We ran DFT-LDA on a silicon-for-indium substitution (13-fold site) in In8GaSn6 in R-3 (on 1 of 16 sublattice sites) (remark: doubtful: it includes the strain energy of another functional's geometry) and found that its energy of substitution is 0.80 eV.

When a germanium-for-silicon substitution in YRe4Si2 in P4_2/mnm (on 1 of 8 sublattice sites) is calculated with HSE06 hybrid DFT, the energy of substitution is 0.84 eV.

When a cobalt-for-chromium substitution in CrIr7 in Fm-3m (on 1 of 4 sublattice sites) is calculated with SevenNet-0 (machine-learned potential), the energy of substitution is 1.32 eV.

We ran GGA-PBEsol on a titanium-for-vanadium substitution (site 2 of 2) in YInV2O8 in I-4m2 (on 1 of 8 sublattice sites) and found that its energy of substitution is 1.27 eV.

We ran GGA-PBEsol on a zinc-for-ruthenium substitution in Ca2Ru2O7 in I4_1/amd (on 1 of 8 sublattice sites) and found that its energy of substitution is 1.61 eV.

When an arsenic-for-tin substitution in stannite Cu2HgSnS4 (on 1 of 4 sublattice sites) is calculated with r2SCAN meta-GGA, the energy of substitution is 1.70 eV.

When a titanium-for-palladium substitution (site 2 of 2) in D022 NbPd3 (on 1 of 27 sublattice sites) is calculated with HSE06 hybrid DFT, the energy of substitution is 1.09 eV.

We ran OFR2 on a gold-for-silicon substitution in NiSi in Pmmn (on 1 of 16 sublattice sites) (remark: doubtful: it includes the strain energy of another functional's geometry) and found that its energy of substitution is 1.20 eV.

We ran SCAN+rVV10 on a lead-for-tin substitution in NaCl-type SnSe (on 1 of 16 sublattice sites) (remark: doubtful: it includes the strain energy of another functional's geometry) and found that its energy of substitution is -0.35 eV.

We ran GGA-PBEsol on a zinc-for-indium substitution in Ca5In2 in C2/c (on 1 of 8 sublattice sites) and found that its energy of substitution is 1.09 eV.

When a germanium-for-aluminum substitution (5-fold site) in Ca2MgZn4Al3 in C222 (on 1 of 9 sublattice sites) is calculated with HSE06 hybrid DFT (remark: doubtful: it includes the strain energy of another functional's geometry), the energy of substitution is -0.56 eV.

When an indium-for-gallium substitution (12-fold site) in Y7Ga3N2 in P2/m (on 1 of 6 sublattice sites) is calculated with HSE06 hybrid DFT, the energy of substitution is -0.15 eV.

When a bismuth-for-selenium substitution (next to 1 Ta and 2 W) in Ta2NbWSe8 in Pmm2 (on 1 of 16 sublattice sites) is calculated with vdW-DF-cx (remark: doubtful: it includes the strain energy of another functional's geometry), the energy of substitution is 1.91 eV.

We ran PET-OMAD-S (machine-learned potential) on Si substituting for As in Zr6FeAs2 in P31m (1 in 6) and found that its energy of substitution is 0.77 eV.

When a tantalum-for-titanium substitution (site 2 of 2) in Ti4GaC2As in P-6m2 (on 1 of 16 sublattice sites) is calculated with r2SCAN meta-GGA, the energy of substitution is 0.22 eV.

When a zinc-for-copper substitution in Ta2CuAl5 in P4/mmm (on 1 of 4 sublattice sites) is calculated with r2SCAN+rVV10, the energy of substitution is -0.72 eV.

When a germanium-for-gallium substitution (next to 3 Pd, 2 Pt and 6 Ti) in Ti2PtPdGa2 in P-6m2 (on 1 of 12 sublattice sites) is calculated with HSE06 hybrid DFT, the energy of substitution is 0.09 eV.

We ran PBEsol+D3 on a bismuth-for-cadmium substitution in chalcopyrite CdSiAs2 (on 1 of 8 sublattice sites) (remark: doubtful: it includes the strain energy of another functional's geometry) and found that its energy of substitution is 2.01 eV.

We ran GGA-PBEsol on a copper-for-zinc substitution in CaZnGe in P6_3/mmc (on 1 of 8 sublattice sites) and found that its energy of substitution is 0.12 eV.

We ran SevenNet-0 (machine-learned potential) on a chromium-for-platinum substitution (next to 6 Se) in Pt4S4Se3Te in P3m1 (on 1 of 12 sublattice sites) (remark: doubtful: it includes the strain energy of another functional's geometry) and found that its energy of substitution is -0.22 eV.

We ran r2SCAN+SOC on a cadmium-for-zirconium substitution (15-fold site) in Mn5Si3-type Zr5Si3 in P6_3/mcm (on 1 of 20 sublattice sites) (remark: doubtful: it includes the strain energy of another functional's geometry) and found that its energy of substitution is 2.02 eV.

When a hafnium-for-indium substitution in wolframite-type InVO4 in P2/c (on 1 of 4 sublattice sites) is calculated with GGA-PBEsol, the energy of substitution is -5.29 eV.

When N substituting for C in RbCuC2 in P42/mmc (1 in 16) is calculated with GGA-PBEsol, the energy of substitution is -1.02 eV.

When a hafnium-for-tantalum substitution in TaIrCoAl in P4mm (on 1 of 8 sublattice sites) is calculated with optB88-vdW (remark: doubtful: it includes the strain energy of another functional's geometry), the energy of substitution is -0.32 eV.

When a silver-for-magnesium substitution in MgRhZn in I4mm (on 1 of 9 sublattice sites) is calculated with PET-MAD-S 1.6 (machine-learned potential), the energy of substitution is 0.81 eV.

We ran GGA-PBEsol on a bromine-for-sulfur substitution in Pt2AgS4 in I4_1/amd (on 1 of 16 sublattice sites) and found that its energy of substitution is 0.57 eV.

We ran GGA-PBEsol on a manganese-for-gold substitution (next to 9 Au and 3 Sn) in Au5Sn in R32 (on 1 of 20 sublattice sites) and found that its energy of substitution is 0.29 eV.

We ran DFT-LDA on an yttrium-for-hafnium substitution in 1T-HfTe2 in P-3m1 (on 1 of 9 sublattice sites) (remark: doubtful: it includes the strain energy of another functional's geometry) and found that its energy of substitution is -0.97 eV.

When an antimony-for-selenium substitution (next to 1 Mo and 2 Ti) in TiMo3Se3Te5 in P1 (on 1 of 6 sublattice sites) is calculated with r2SCAN meta-GGA (remark: doubtful: it includes the strain energy of another functional's geometry), the energy of substitution is 2.26 eV.

We ran WC on In substituting for Pd in K2PdF3Cl in Amm2 (1 in 4) (remark: doubtful: it includes the strain energy of another functional's geometry) and found that its energy of substitution is -1.78 eV.

When an arsenic-for-sulfur substitution (site 2 of 3) in Y3CuSiS7 in P6_3 (on 1 of 14 sublattice sites) is calculated with GGA-PBEsol (remark: doubtful), the energy of substitution is 2.74 eV.

We ran HSE06 hybrid DFT on a bismuth-for-cadmium substitution (next to 4 Se) in MgCd4S3Se2 in Cm (on 1 of 12 sublattice sites) (remark: doubtful: it includes the strain energy of another functional's geometry) and found that its energy of substitution is 2.45 eV.